Computed values

Au (space group Fm-3m) by HSEsol -> DOS within ~0.4 eV of E_F 0.234 states/eV per atom
(100)-oriented BaMgAuGa₂ surface (space group #44), d_slab = 4.5 Å by r²SCAN+SOC -> DOS within ~0.2 eV of E_F 0.445 states/eV per atom
Zr₅TaRu₈Ga₂ (space group #10) by DFT-PBEsol -> atomic volume 15.8 Å³/atom
Sr₂AgAl (space group #11) by DFT (r2SCAN) -> minimum nearest-neighbour distance 2.639 angstrom
(100)-oriented FeCoPt₄Ni₂ surface (space group #139), d_slab = 7.6 Å by DFT (r2SCAN) -> magnetization M 1.09 μB/atom
(11-20)-oriented Mg₇In₂ surface (space group #162), d_slab = 5.5 Å by MS0 (remark: doubtful: the cells may differ in a second way, such as a distortion that only some of them made, so their differences needn't come from the stated change) -> DOS within ~0.2 eV of E_F 0.381 states/eV per atom
γ-PdCl₂ (space group #14), 2D sheet, 4-layer slab by rev-vdW-DF2 -> computed bandgap 0.46 eV
TaMnRh₆ (space group #123) by DFT-PBEsol -> magnetization M 0.35 μB/atom
Fe₂SnBiO₆ (space group #146) by hybrid DFT (HSE06) (remark: not the ground state) -> DOS within ~0.4 eV of E_F 0.039 states/eV per atom, spin polarization P close to the Fermi level -100 %, largest atomic spin magnetic moment 4.122 Bohr magnetons
ZrTiTe4 (space group P2/m), Sc substituting for Ti, 1 in 4 by r²SCAN-L -> DOS within ~0.4 eV of E_F 0.302 states/eV per atom
(110)-oriented YFeF₆ surface (space group #225), d_slab = 8.7 Å by DFT-PBEsol -> magnetization M 0.59 μB/atom
Pd3Te2 (space group Cmcm), (110) surface, 11.1 Å film by OFR2 (remark: doubtful: it includes the strain energy of another functional's geometry) -> surface energy σ 0.75 J m⁻²
Sc₄HfN₄ (space group #166) by DFT-PBEsol -> lattice parameter along the a axis 3.179 angstrom, c-axis length 39.06 angstrom, density 6.037 g/cm³, avg. NN distance r_NN 2.203 angstrom, minimum nearest-neighbour distance 2.157 angstrom
(100)-oriented ordered In₀.₂Al₀.₈N surface (space group #82), d_slab = 7.1 Å by hybrid DFT (HSE06) -> avg. NN distance r_NN 1.865 angstrom, extent of the slab's atomic coordinates along the surface normal 6.659 angstrom, minimum nearest-neighbour distance 1.810 angstrom
RhSbO4 (space group P21/c) by r²SCAN+rVV10 -> formation enthalpy -1.36 eV per atom
Sc₆Se₅ (space group #12) by DFT (r2SCAN) -> minimum nearest-neighbour distance 2.688 angstrom